Simulation summary

Q: What does DFT (LDA) give for Zn2PBr (R3m, No. 160)?
A: The minimum optical phonon frequency ω_min at the Γ point (imaginary modes negative) is 40.08 1/cm.